Computed values

an In5Y4Ba(110) slab [P4/mmm, no. 123] (5.3 Å thin film) was studied in DFT-HSE06 (remark: doubtful: it includes the strain energy of another functional's geometry), where its surface energy equals 0.79 J/m2.